Simulation summary

compound, space group, case, theory, remark, result
gaseous [TiI4]2, -, -, PBE0-D3(BJ), -, "Ti-I bond distance, center to ligand 2.526 Å; partial charge on the central Ti from IAO population analysis 0.84 e; QTAIM charge on the central Ti 1.71 e; intramolecular distance between the two central atoms 5.356 Å"
initially unpassivated RuAl(110) with fluorine adsorbed to an areal density of 16.0 atoms/nm², -, "removal of one surface atom as AlF3(g), cell area 1.00 nm²", rev-vdW-DF2//r2SCAN+rVV10, "not checked against measurements; a rebuilt layer, which a real surface needn't reach; an upper bound; r2SCAN+rVV10's magnetism here may be an artefact", "energy cost of removal at the easiest site found, with any ligands abstracted from the surface 2.35 eV"
ScAl7N8, Cm, "interstitial P, an ordered alloy, in the growth that favours it most, with chemical potentials relative to the elements of -0.12 eV for P", r2SCAN with HSE06 band edges, a lower state may be missing; the guest may have taken a host atom's site; an unsure finite-size correction; the host itself is unstable; the chemical potentials are unsure; not checked against measurements, formation energy in the +5 charge state with the Fermi level at the valence band maximum -3.87 eV
rearranged form of amorphous SiO2 with OH, -, "recoil ejection of OH from the surface, 7.304 eV of recoil energy imparted along the outward normal to the entire OH moiety, attached via 1 O–Si bond with its O lying 0.31 Å beneath the topmost atom, 1.45 nm² simulation cell, 0 K, single run", r2SCAN molecular dynamics, a learned potential made the glass, kinetic energy of OH along the surface normal at t = 6.19 fs 5.46 eV; kinetic energy of OH along the surface normal at t = 13.68 fs 3.17 eV; kinetic energy of OH along the surface normal at t = 22.63 fs 1.68 eV; kinetic energy of OH along the surface normal at t = 36.13 fs 0.91 eV; kinetic energy of OH along the surface normal at t = 54.13 fs 0.59 eV
amorphous In-Ga-Zn oxide (In:Ga:Zn = 1:1:4), -, metal with a share of the trapped electrons at an O vacancy (charge 0), LAK ΔSCF on r2SCAN geometries, not checked against measurements; a learned potential made the glass; some sites may ionize in a larger cell, "average In 3d binding energy shift for 6 sites occupied by In, with respect to the In average in the defect-free film -0.34 eV; ΔEB(In 3d) relative to the In average in the defect-free film (minimum of 6 In sites) -0.82 eV; ΔBE(In 3d) relative to the In mean in the defect-free film (max of 6 In sites) 0.25 eV; 1σ spread of the In 3d core-level binding-energy shift over 6 sites where that atom is In 0.35 eV"
Ge + Nb system (two neutral atoms in free space), -, "lowest-energy electronic solution found, head-on encounter, energy as ECM", scalar-relativistic ωB97M-V, not checked against measurements, classical turning point at 1000 eV 0.616 Å; classical turning point at 3000 eV 0.4385 Å
amorphous HfO2 with 6.7 OH per nm², -, "reaction O-H* + Hf(NMe2)4 → O-Hf(NMe2)3* + HNMe2 (Hf(NMe2)4 = tetrakis(dimethylamido)hafnium) at a full inhibitor layer of 1,2,4-triazole (bound by triazole + OH* → C2H2N3* + H2O; 4.2 per nm²), less one molecule per cell,, 1.19 nm² cell, gas at 10 Pa", transition-state theory on HSE06-D3(BJ)//r2SCAN+rVV10, "not checked against measurements; from a constrained structure, not a true saddle; one patch of a glass that a learned potential made; the top may be a constrained point on the way into the layer; with estimated vibrations", "common logarithm of the net per-site reaction rate in s⁻¹ at 150 °C, competition from other reactions ignored -2.2; common logarithm of the net per-site reaction rate in s⁻¹ at 250 °C, competition from other reactions ignored -3.3; common logarithm of the net per-site reaction rate in s⁻¹ at 350 °C, competition from other reactions ignored -4.0"
a free-standing (111) film of 5 cation layers cut from monoclinic (P21/c) ZrO2, -, with 1 × (3 O replaced by 2 N) on each face per 49 Å² cell, r2SCAN+rVV10, not checked against measurements, mean QTAIM charge of the cations in cation plane 1 from the surface (top and bottom averaged) 2.55 e; mean QTAIM charge of the cations in cation plane 2 from the surface (top and bottom averaged) 2.63 e; mean QTAIM charge of the cations in cation plane 3 from the surface (top and bottom averaged) 2.67 e
a-Si3N4 surface bearing 4.3 NH2 groups and 4.3 NH groups per nm², -, "benzotriazole adsorbed, supercell area of 1.16 nm²", transition-state theory on ωB97M-V//r2SCAN+rVV10, not checked against measurements; one patch of a glass that a learned potential made; the slab has a lower form, Arrhenius desorption activation energy of the intact molecule at 250 °C 1.03 eV; common logarithm of k_des in s⁻¹ for the molecularly adsorbed species leaving intact at 150 °C 4.8; common logarithm of k_des in s⁻¹ for the molecularly adsorbed species leaving intact at 250 °C 7.2; common logarithm of k_des in s⁻¹ for the molecularly adsorbed species leaving intact at 350 °C 8.8; common logarithm of k_des in s⁻¹ for the molecularly adsorbed species leaving intact at 450 °C 9.9
Y-doped wurtzite GaN with Y on 8.33% of cation sites, -, "(0001) film, in-plane biaxial strain -2%, a single quasi-random Ga44Y4N48 configuration", r2SCAN+rVV10, -, ECN of Ga 4.0; mean Ga bond length 1.934 Å; ECN of Y 4.0; mean Y bond length 2.179 Å; ECN of N 3.9; mean N bond length 1.943 Å
Cu + Hf system (two neutral atoms in free space), -, most stable electronic state found, scalar-relativistic r2SCAN, -, energy of the HOMO with the atoms 1.4 Å apart -3.54 eV; energy of the HOMO with the atoms 1.5 Å apart -4.11 eV; energy of the HOMO with the atoms 1.6 Å apart -4.09 eV; energy of the HOMO with the atoms 1.8 Å apart -3.63 eV; energy of the HOMO with the atoms 2 Å apart -3.72 eV; energy of the HOMO with the atoms 2.2 Å apart -3.71 eV
low-density amorphous structure of InGaZnO4 at 5.53 grams per cubic centimetre, -, "O atom (bonded to 1 In, 1 Ga and 1 Zn; 3.77 Å from the defect) at interstitial H (charge -1; as a hydroxyl; nearest metals Zn at 2.4 Å, Ga at 2.4 Å, Ga at 2.5 Å, Ga at 2.6 Å and In at 2.7 Å)", HSE06 on r2SCAN geometries, "such values missed their lab check; a learned potential made the glass; metals trap two of the electrons, and in HSE06 such forms are almost never as stable as charge +1; includes a lasting rearrangement of the glass", oxygen-17 quadrupolar coupling C_Q 5.20 MHz
Cl_O defect in a-In-Ga-Zn-O with a cation ratio of In:Ga:Zn = 3:2:1, -, "O site originally coordinated by Ga (1.97 Å) and three In (2.12, 2.19 and 2.22 Å)", DD-PBE0, a learned potential made the glass; not checked against measurements; one site in one model, "energy of reaction of ½Cl2 with the oxygen vacancy of charge 0 to give a filled site of charge +1 (Fermi level at the bottom of the conduction band, negative if energetically favourable) -1.33 eV; energy of reaction of ½Cl2 with the oxygen vacancy of charge +2 to give a filled site of charge +1 (Fermi level at the bottom of the conduction band, negative if energetically favourable) -1.88 eV"
MoO2(NH3)* → MoO2(NH2)* + H* on the Mo/N-terminated β-Mo2N(001) surface, -, -, harmonic transition-state theory on RPBE//rev-vdW-DF2, -, "base-10 logarithm of the forward reaction rate constant in s⁻¹ at 200 °C -2.8; base-10 logarithm of the forward reaction rate constant in s⁻¹ at 300 °C -0.3; base-10 logarithm of the forward reaction rate constant in s⁻¹ at 400 °C 1.5; log10(k_rev/s⁻¹) at 300 °C, per site at unit coverages -1.5"
gaseous Pt(CO)2(PF3), -, name: dicarbonyl(trifluorophosphine)platinum, ωB97M-V without VV10//ωB97X-D3(BJ), -, permanent dipole moment 0.59 D
near-interfacial oxygen vacancy in the SiO2/Si(110) system, -, "d = 0.6 Å from interface 2 into a-SiO2, local coordination 2 × Si", DFT (r2SCAN), one site in one model; one charge is only metastable; the same calculation in HSE06 missed its lab check, "Et − Ev (+1/0), Si -2.72 eV"
gas-phase dissociative ionization e⁻ + SnH2(PMe3) → SnH2⁺ (as loosely held pieces) + PMe3 + 2 e⁻, -, -, PBE0-D3(BJ)//ωB97X-D3(BJ), not checked against measurements, thermochemical reaction threshold ΔE(0 K) 9.06 eV
"Hf0.5Zr0.5O2:Er (Pca2₁, 6.25% cation-site substitution, 1.56% of O sites vacant for charge balance)", -, "cell relaxed to zero stress, single Hf15Zr15Er2O63 SQS, all units switched together through Pbcm, oxygen penetrating the cation planes", DFT (r2SCAN), the same calculation in r2SCAN+rVV10 missed its lab check; real films switch at far lower fields, "forward intrinsic coercive field (maximum-slope estimate from the switching path) 18.0 MV/cm; backward-switching intrinsic Ec, from the steepest gradient of the energy–polarization path 16.9 MV/cm"
an isolated pair of neutral Be atoms, -, "lowest electronic state found, relative to the separate atoms", scalar-relativistic PBE0, not checked against measurements, interatomic potential at 1.2 Å 6.247 eV; interatomic potential at 1.3 Å 4.457 eV; interatomic potential at 1.4 Å 3.198 eV; interatomic potential at 1.5 Å 2.090 eV; interatomic potential at 1.6 Å 1.278 eV; interatomic potential at 1.8 Å 0.426 eV
gaseous Zn(acac)2⁺, -, "doublet, cation of: bis(acetylacetonato)zinc", ωB97X-D3(BJ), -, minimum center–ligand bond length r(Zn–O) 1.891 Å; center-to-ligand d_max(Zn–O) 2.036 Å; smallest O–Zn–O bond angle 88 °; largest ∠O–Zn–O 117 °
an extra Bi atom in hydrogenated amorphous silicon carbonitride (SiCN:H) with 39% H, -, "charge +2, Fermi level at mid-gap, mean over cells' lowest sites", HSE06 on r2SCAN geometries, not checked against measurements; the glass is a bond-switching model; the glass settled further in some cells, solution energy relative to an isolated Bi atom 2.05 eV
zinc blende AlN doped with 25% Lu on the cation sites, -, "relaxed lattice parameters and positions (zero stress), one Al36Lu12N48 SQS, no configurational averaging", r2SCAN+rVV10, the same calculation in HSE06 missed its lab check, calculated E_gap (counting any defect levels) 3.33 eV
reaction Ru(cymene)(tmm)* + O* → Ru(cymene)* + CH2C(CH2)CH2O* on Ru(0001) precovered with 7.5 O per nm², -, "1.59 nm² cell, cymene: p-cymene, tmm: trimethylenemethane", r2SCAN+rVV10//rev-vdW-DF2, "the same calculation in rev-vdW-DF2 missed its lab check on clean surfaces' barriers; the clean surface's value is doubtful; only an estimate, as no saddle converged; the clean surface's cell may differ in width", "ETS(covered) − ETS(clean), both relative to the gas phase 0.65 eV"
aqueous [Ru(C6H15NO3)(H2O)3]³⁺, -, "octahedral, doublet, ligand bound by 2 alcohol OH and 1 amine N, protonated at alcohol O and coordinated alcohol O ×2; ligand, in any protonation state: triethanolamine", B3LYP-D4/C-PCM with 12 explicit outer waters, -, mean bond length from Ru to the ligand's alcohol OH 2.002 Å; ⟨r(Ru–N_amine)⟩ 2.140 Å; mean Ru–O(aqua) distance 2.079 Å; total number of HBs donated to the outer solvating waters 7; number of hydrogen bonds accepted from outer-sphere water molecules 1